crystal, space group, case, theory, remark, result
MgZnWO5, C2/c, -, hybrid DFT (HSE06), -, computed smallest direct gap 4.70 eV; computed band gap including spin-orbit coupling 4.66 eV
Hf2Ta4Rh7Sb7, P1, (001) surface, DFT (r2SCAN), may be polar, surface energy per unit area 1.71 J/m²
Sr3VO5, P4212, -, DFT (r2SCAN), the magnetic order is undecided, highest magnetic moment on any atom 0.67 μ_B; Js 0.08 T; min(E_non-FM) − EFM 0.0 meV per magnetic atom
Fe3Ni2Al5, R-3m, -, DFT (r2SCAN), -, highest magnetic moment on any atom 1.62 μ_B; Js 0.00 T; abs((N_↑ − N_↓)/(N_↑ + N_↓)) at EF 0.00 %; min(E_non-FM) − EFM -97 meV per magnetic atom
Na3Sr2CaIn3O9, C2, -, DFT (r2SCAN), -, energy relative to the most stable decomposition products 28 meV atom⁻¹
CoIr2Zn, P-6m2, -, DFT (r2SCAN), -, crystallographic density Dx 15.83 g/cm3; energy relative to the most stable decomposition products 13 meV atom⁻¹; atomisation energy per atom 5.22 eV/atom; electronic density of states at the Fermi level N(EF) 0.40 per eV per atom
BaSn2TeSe2, P-3m1, -, DFT (r2SCAN), -, ε∞ (r2SCAN) 13.17
PoO(TeO3), Pnma, -, r2SCAN+rVV10, -, crystallographic density Dx 7.03 g/cm3; energy relative to the most stable decomposition products 13 meV atom⁻¹; atomisation energy per atom 3.85 eV/atom
Mg2V2O7, C2/c, -, DFT (r2SCAN), -, modulus of rigidity 35 GPa; E 88 GPa
Hg3Mo8Se16, P-3m1, "neutral Se vacancy, Se-rich", r2SCAN+rVV10, -, energy of formation 2.98 eV
K3Au2In5, Ibam, (021) facet, DFT (r2SCAN), -, surface energy per unit area 0.33 J/m²
BaPdSnS4, I4/mcm, elements: metals, DFT (r2SCAN), -, E_form of the lowest-energy stoichiometric antisite pair 2.48 eV